Computed values

Within r²SCAN, an In atom (bonded to 6 O; 2.87 Å from the defect) at an O vacancy holding one H (charge -1; as H on metal; the missing O was bonded to 1 In, 2 Ga and 1 Zn; nearest metals Ga at 1.6 Å, Ga at 1.6 Å, Zn at 2.1 Å, In at 2.1 Å and In at 3.7 Å) in amorphous In-Ga-Zn oxide (In:Ga:Zn = 2:1:1) (remark: such values missed their lab check, which had only other elements; a learned potential made the glass; it may ionize in a larger cell; metals trap two of the electrons, and in HSE06 such forms are almost never as stable as charge +1) is found to have a ¹¹⁵In NMR quadrupolar coupling parameter C_Q of -205 MHz and a quadrupolar asymmetry parameter ηQ of 0.55. An In atom (bonded to 5 O; 2.64 Å from the defect) at interstitial H (charge -1; as a hydroxyl; nearest metals In at 2.6 Å, In at 2.7 Å, In at 2.7 Å, In at 3.0 Å and In at 3.1 Å) in amorphous In-Zn oxide (In:Zn = 5:1) was studied in HSE06 on r2SCAN geometries (remark: such values missed their lab check, which had only other elements; a learned potential made the glass; it may ionize in a larger cell; metals trap two of the electrons, and in HSE06 such forms are almost never as stable as charge +1; includes a lasting rearrangement of the glass), where its ¹¹⁵In NMR quadrupolar coupling parameter C_Q equals -243 MHz. Within HSE06 on r2SCAN geometries, an In atom (bonded to 5 O; 3.82 Å from the defect) at an O vacancy (charge +2; the missing O was bonded to 3 Ga; nearest metals Ga at 1.7 Å, Ga at 2.3 Å, Ga at 2.3 Å, Ga at 3.4 Å and Ga at 3.6 Å) in amorphous In-Ga-Zn oxide (In:Ga:Zn = 1:4:1) (remark: such values missed their lab check, which had only other elements; a learned potential made the glass) is found to have a ¹¹⁵In NMR quadrupolar coupling parameter C_Q of -368 MHz. Within LAK on r2SCAN geometries, an In atom (bonded to 5 O; 2.57 Å from the defect) at interstitial H (charge +1; as a hydroxyl; nearest metals In at 2.3 Å, In at 2.5 Å, In at 2.6 Å, Zn at 2.7 Å and In at 2.8 Å) in amorphous In-Ga-Zn-O (In:Ga:Zn = 3:2:1) (remark: such values missed their lab check, which had only other elements; a learned potential made the glass) is found to have a ¹¹⁵In NMR quadrupolar coupling parameter C_Q of 250 MHz. An In atom (bonded to 6 O; 2.94 Å from the defect) at an O vacancy (charge 0; the missing O was bonded to 1 In and 2 Ga; nearest metals Ga at 1.5 Å, Ga at 1.8 Å, In at 2.9 Å, In at 2.9 Å and Zn at 3.2 Å) in amorphous In-Ga-Zn-O (In:Ga:Zn = 1:2:1) was studied in r²SCAN (remark: such values missed their lab check, which had only other elements; a learned potential made the glass), where its ¹¹⁵In NMR quadrupolar coupling parameter C_Q equals 204 MHz and its quadrupolar asymmetry parameter ηQ equals 0.78. Within HSE06 on r2SCAN geometries, an In atom (bonded to 5 O; 3.20 Å from the defect) at an O vacancy holding one H (charge +1; as H on metal; the missing O was bonded to 3 In; nearest metals In at 2.1 Å, In at 2.2 Å, In at 2.2 Å, In at 3.0 Å and In at 3.5 Å) in amorphous In-Ga-Zn oxide (In:Ga:Zn = 4:1:1) (remark: such values missed their lab check, which had only other elements; a learned potential made the glass) is found to have a ¹¹⁵In NMR quadrupolar coupling parameter C_Q of 254 MHz. An In atom (bonded to 6 O at 2.07 to 2.43 Å) in amorphous In-Ga-Zn-O (In:Ga:Zn = 2:3:1) (defect-free, quenched sample 6) was studied in LAK on r2SCAN geometries (remark: such values missed their lab check, which had only other elements; a learned potential made the glass), where its ¹¹⁵In NMR quadrupolar coupling parameter C_Q equals -303 MHz. Within r2SCAN with semicore states, an In atom (bonded to 6 O at 2.13 to 2.27 Å) in amorphous In-Ga-Zn oxide (In:Ga:Zn = 3:1:1) (defect-free, quenched sample 5) (remark: such values missed their lab check, which had only other elements; a learned potential made the glass) is found to have a ¹¹⁵In NMR quadrupolar coupling parameter C_Q of -127 MHz. An In atom (with a share of the trapped electrons; neighbours O at 2.10, 2.20, 2.27 and 2.29 Å; nearest metal In at 2.83 Å; 3.26 Å from the defect) at interstitial H (charge -1; as a hydroxyl; nearest metals In at 2.6 Å, In at 2.7 Å, In at 2.9 Å, In at 3.2 Å and In at 3.2 Å) in In2O3 (amorphous) was studied in HSE06 on r2SCAN geometries (remark: such values missed their lab check, which had only other elements; a learned potential made the glass; metals trap two of the electrons, and in HSE06 such forms are almost never as stable as charge +1; includes a lasting rearrangement of the glass), where its ¹¹⁵In NMR quadrupolar coupling parameter C_Q equals -242 MHz and its quadrupolar asymmetry parameter ηQ equals 0.30. An In atom (with a share of the trapped electrons; neighbours O at 2.14, 2.15, 2.19 and 2.43 Å; nearest metal Zn at 2.61 Å; 1.64 Å from the defect) at an O vacancy (charge 0; the missing O was bonded to 1 In and 3 Zn; nearest metals Zn at 1.6 Å, In at 1.6 Å, Zn at 2.2 Å, Zn at 2.8 Å and In at 3.3 Å) in non-crystalline In-Zn oxide of metal composition In:Zn = 1:2 was studied in LAK on r2SCAN geometries (remark: such values missed their lab check, which had only other elements; a learned potential made the glass; it may ionize in a larger cell), where its ¹¹⁵In NMR quadrupolar coupling parameter C_Q equals -248 MHz and its quadrupolar asymmetry parameter ηQ equals 0.50. Within r²SCAN, an In atom (bonded to 6 O; 3.48 Å from the defect) at interstitial H (charge -1; as a hydroxyl; nearest metals Ga at 2.5 Å, In at 2.6 Å, In at 2.7 Å, Ga at 2.8 Å and In at 3.5 Å) in non-crystalline In-Ga oxide of metal composition In:Ga = 2:1 (remark: such values missed their lab check, which had only other elements; a learned potential made the glass; it may ionize in a larger cell; metals trap two of the electrons, and in HSE06 such forms are almost never as stable as charge +1; the sign means little, as η is near 1) is found to have a ¹¹⁵In NMR quadrupolar coupling parameter C_Q of 159 MHz and a quadrupolar asymmetry parameter ηQ of 0.99. Within r²SCAN, an In atom (with a share of the trapped electrons; neighbours O at 2.09, 2.09, 2.20 and 2.47 Å; nearest metal Zn at 2.66 Å; 1.92 Å from the defect) at an O vacancy holding one H (charge -1; as H on metal; the missing O was bonded to 2 In and 2 Zn; nearest metals Zn at 1.8 Å, In at 1.9 Å, In at 1.9 Å, Zn at 2.5 Å and Zn at 3.1 Å) in amorphous In-Ga-Zn-O (In:Ga:Zn = 5:1:6) (remark: such values missed their lab check, which had only other elements; a learned potential made the glass; the structure isn't a minimum in HSE06; metals trap two of the electrons, and in HSE06 such forms are almost never as stable as charge +1; the sign means little, as η is near 1) is found to have a ¹¹⁵In NMR quadrupolar coupling parameter C_Q of 233 MHz and a quadrupolar asymmetry parameter ηQ of 0.86. Within r2SCAN with semicore states, an In atom (bonded to 5 O at 2.02 to 2.24 Å) in amorphous In-Ga-Zn-O (In:Ga:Zn = 10:1:1) (defect-free, quenched sample 7) (remark: such values missed their lab check, which had only other elements; a learned potential made the glass) is found to have a ¹¹⁵In NMR quadrupolar coupling parameter C_Q of -249 MHz. An In atom (bonded to 4 O; 2.86 Å from the defect) at an O vacancy (charge +2; the missing O was bonded to 1 In and 2 Ga; nearest metals Ga at 2.2 Å, Ga at 2.4 Å, Ga at 2.8 Å, Ga at 2.8 Å and In at 2.9 Å) in non-crystalline In-Ga oxide of metal composition In:Ga = 1:5 was studied in HSE06 on r2SCAN geometries (remark: such values missed their lab check, which had only other elements; a learned potential made the glass), where its ¹¹⁵In NMR quadrupolar coupling parameter C_Q equals -395 MHz. Within r²SCAN, an In atom (bonded to 6 O; 3.71 Å from the defect) at an O vacancy (charge +2; the missing O was bonded to 1 In, 1 Ga and 2 Zn; nearest metals Zn at 2.2 Å, Ga at 2.3 Å, Zn at 2.4 Å, In at 2.6 Å and Zn at 3.4 Å) in amorphous In-Ga-Zn oxide (In:Ga:Zn = 2:1:3) (remark: such values missed their lab check, which had only other elements; a learned potential made the glass) is found to have a ¹¹⁵In NMR quadrupolar coupling parameter C_Q of -226 MHz and a quadrupolar asymmetry parameter ηQ of 0.39. Within LAK on r2SCAN geometries, an In atom (bonded to 6 O; 3.89 Å from the defect) at an O vacancy with one H 2.7 Å away (charge -1; as H on metal; the missing O was bonded to 2 In and 1 Zn; the metals nearest to the vacant site are Zn at 1.7 Å, In at 1.7 Å, In at 2.3 Å, Zn at 3.2 Å and In at 3.3 Å) in reduced-density amorphous InGaZnO4 (ρ = 5.53 g cm⁻³) (remark: such values missed their lab check, which had only other elements; a learned potential made the glass; metals trap two of the electrons, and in HSE06 such forms are almost never as stable as charge +1; the sign means little, as η is near 1) is found to have a ¹¹⁵In NMR quadrupolar coupling parameter C_Q of 320 MHz.